SOGGA gives Co2Ta in Fd-3m, no. 227 a density of states within about 0.4 eV of the Fermi level of 1.382 states/eV per atom, a spin polarisation near the Fermi level of -11.05 % and a largest spin moment on one atom of 0.310 μB. HSE06 gives Cu substituting for Ni (Cu_Ni) in BaCaNi2Si2 in P4mm, no. 99 (1 in 8) a density of states within about 0.4 eV of the Fermi level of 0.531 states/eV per atom. optB88-vdW predicts that Zr substituting for Y (Zr_Y) (6-fold site) in CP3Se3Y8 in R-3m, no. 166 (1 in 16) has a density of states within about 0.4 eV of the Fermi level of 0.490 states/eV per atom. BLYP predicts that C3Ge7Si6 in R3m, no. 160 has a density of states within about 0.4 eV of the Fermi level of 0.131 states/eV per atom. HSE06 predicts that C5Si2TiW2 in P3m1, no. 156 has a density of states within about 0.4 eV of the Fermi level of 0.316 states/eV per atom. r2SCAN predicts that a neutral Ti vacancy (site 1 of 3) in Zr3Ta2Ti3Si8 in Pm (32-atom cell) has a density of states within about 0.4 eV of the Fermi level of 0.398 states/eV per atom. r2SCAN+rVV10 predicts that NbPV in P31m, no. 157 has a density of states within about 0.4 eV of the Fermi level of 0.597 states/eV per atom. HSE06 gives a neutral W vacancy (V_W) (next to 8 Ta) in Ta4W3 in I4/mmm, no. 139 (35-atom cell) a density of states within about 0.4 eV of the Fermi level of 0.701 states/eV per atom. HSE06 gives Ge substituting for Bi (Ge_Bi) (5-fold site) in Ag4Ba2Bi3Sb in C222, no. 21 (1 in 9) a density of states within about 0.4 eV of the Fermi level of 0.313 states/eV per atom. r2SCAN+SOC gives In substituting for Pd in Zr2Pd2Cu2GaAl in P-4m2 (12.5% In) a density of states within about 0.4 eV of the Fermi level of 0.296 states/eV per atom. r2SCAN predicts that As5Sc6Se in C2/m, no. 12 has a density of states within about 0.4 eV of the Fermi level of 0.199 states/eV per atom. r2SCAN predicts that Ti3Ge in Cmcm has a density of states within about 0.4 eV of the Fermi level of 0.948 states/eV per atom.